Computed values

Within DFT (r2SCAN), cotunnite (PbCl2) (space group Pnma) (+1.5% biaxial strain in the (010) plane) is found to have a distance from Cl to its farthest first-shell neighbor of 3.177 Å.

SrLa2P2Cl2 (space group Cc) (-0.5% biaxial strain in the (001) plane) was studied in DFT (PBEsol), where its distance from Cl to its farthest first-shell neighbor equals 3.812 Å and its εzz (z normal to the (001) plane) equals 0.389 %.

Re2O4Cl5 (space group P1) (-0.75% biaxial strain in the (001) plane) was studied in r2SCAN+rVV10, where its distance from Cl to its farthest first-shell neighbor equals 2.303 Å and its εzz (z normal to the (001) plane) equals 0.525 %.

K2SnGeCl6 (space group Pm) (-1.5% biaxial strain in the (100) plane) was studied in DFT (r2SCAN), where its distance from Cl to its farthest first-shell neighbor equals 2.562 Å.

Within DFT (PBEsol), AuCsBr2Cl (space group #8) (pressure: 2 GPa) is found to have a distance from Cl to its farthest first-shell neighbor of 2.369 Å and a relative volume variation of -8.336 %.

FeAsCl (space group #31) (pressure: 5 GPa) was studied in DFT (PBEsol), where its distance from Cl to its farthest first-shell neighbor equals 2.361 Å and its relative volume variation equals -4.590 %.

Within rev-vdW-DF2, FeCl2 (space group C2/m) (+3% biaxial strain in the (001) plane) (remark: not the ground state) is found to have a distance from Cl to its farthest first-shell neighbor of 2.493 Å and an εzz (z normal to the (001) plane) of -2.086 %.

AuTe2Cl (space group #63) (uniaxial strain ε = -0.5% along [100]) was studied in DFT (PBE), where its distance from Cl to its farthest first-shell neighbor equals 3.657 Å and its average strain perpendicular to the loading direction equals 0.155 %.